Crystal & Space group & Case & Method & Remark & Result \\
\hline
N$_{5}$NaTa$_{3}$ & Cmcm & - & r2SCAN + SOC & The undoped crystal's own electrons and holes change the coefficient by 10 μV/K or more up to 10²¹ per cm³ at 300 K, up to 10²¹ at 600 K and up to 10²¹ at 900 K, and the second set's often at heavier doping and lower temperature too. Those values hang on the overlap, and on giving electrons and holes the same relaxation time. r2SCAN can close a real gap. HSE06 gives these bands no gap & undoped Seebeck coefficient (c, 300 K) 3 μV/K; undoped Seebeck coefficient (c, 600 K) 0 μV/K; undoped Seebeck coefficient (c, 900 K) -6 μV/K \\
BaGe$_{2}$Mg$_{2}$ & I4/mmm & conduction-band electrons & HSE06 + SOC & - & Seebeck coefficient at 900 K (doping 1e+18 per cm³) -15 μV/K; Seebeck coefficient at 900 K (doping 1e+19 per cm³) -15 μV/K; Seebeck coefficient at 900 K (doping 1e+20 per cm³) -21 μV/K; Seebeck coefficient at 900 K (doping 1e+21 per cm³) -68 μV/K \\
Ba$_{6}$SSe$_{3}$Te$_{2}$ & C2/m & - & r2SCAN+rVV10 & - & rms displacement along one axis at 0 K (Ba) 0.041 Å; rms displacement along one axis at 0 K (Te) 0.041 Å; rms displacement along one axis at 0 K (Se) 0.047 Å; rms displacement along one axis at 0 K (S) 0.061 Å \\
ScPS$_{4}$ (scandium thiophosphate) & P$\bar{1}$ & - & r2SCAN+rVV10 & - & rms displacement at 298 K (Sc, a) 0.096 Å; rms displacement at 298 K (Sc, b) 0.107 Å; rms displacement at 298 K (Sc, c) 0.132 Å; rms displacement at 298 K (P, a) 0.094 Å; rms displacement at 298 K (P, b) 0.100 Å; rms displacement at 298 K (P, c) 0.123 Å \\
C$_{2}$H$_{5}$KN$_{3}$O$_{3}$PS$_{2}$ & P$\bar{1}$ & - & r2SCAN and r2SCAN+rVV10 & - & static dielectric constant 5 \\
NdRhSi$_{2}$ & Cmcm & - & DFT-r2SCAN & - & resistivity at 300 K (a) 28 μΩ cm; resistivity at 300 K (b) 90 μΩ cm; resistivity at 300 K (c) 21 μΩ cm \\
ErSi (erbium monosilicide) & Cmcm & - & DFT-r2SCAN & - & highest phonon energy 44 meV \\
Lu$_{3}$O$_{24}$Y$_{13}$ & C2 & - & DFT-r2SCAN & signs depend on the cell's orientation & piezoelectric strain coefficient (d34) 0.5 pC/N; piezoelectric strain coefficient (d36) -0.1 pC/N \\
L10 FePt & P4/mmm & at 600 K & DFT-r2SCAN & metallic, and in good metals electrons carry most of the heat; by PBEsol, their part is 190 W/(m K) at 300 K; the lattice part leaves out scattering by electrons, so may be too high & lattice thermal conductivity (a) 4.5 W/(m K); lattice thermal conductivity (b) 4.5 W/(m K); lattice thermal conductivity (c) 2.9 W/(m K) \\
F$_{4}$SrZn & Cmc2$_{1}$ & - & DFT-r2SCAN & - & highest polar longitudinal frequency 506 cm-1 \\
Cs$_{3}$NbSe$_{4}$ & Pnma & - & r2SCAN+rVV10 & - & rms displacement along one axis at 298 K (Cs) 0.184 Å; rms displacement along one axis at 298 K (Nb) 0.138 Å; rms displacement along one axis at 298 K (Se) 0.174 Å \\
BaMnSe2 & P21/c & - & r2SCAN+rVV10 & - & rms displacement at 298 K (Ba, a) 0.118 Å; rms displacement at 298 K (Ba, b) 0.116 Å; rms displacement at 298 K (Ba, c) 0.118 Å; rms displacement at 298 K (Mn, a) 0.123 Å; rms displacement at 298 K (Mn, b) 0.129 Å; rms displacement at 298 K (Mn, c) 0.141 Å \\
Rh3InPbS2 & R-3m & - & DFT-r2SCAN & - & nearest neighbours (Rh–S) 2.29 Å; nearest neighbours (Rh–Pb) 2.82 Å; nearest neighbours (Rh–In) 2.84 Å \\
GaVO3 & Cmcm & - & r2SCAN+U & - & nearest neighbours (Ga–O) 1.84 Å; nearest neighbours (V–O) 2.05 Å \\
O$_{3}$YZr & C2 & - & DFT-r2SCAN & - & non-polar reference's energy above the crystal 192 meV/atom \\
BeZnSi2P4 & I-4 & electrons & r2SCAN + SOC & - & Seebeck coefficient at 300 K (doping 1e+18 per cm³) -509 μV/K; Seebeck coefficient at 300 K (doping 1e+19 per cm³) -313 μV/K; Seebeck coefficient at 300 K (doping 1e+20 per cm³) -134 μV/K; Seebeck coefficient at 300 K (doping 1e+21 per cm³) -37 μV/K \\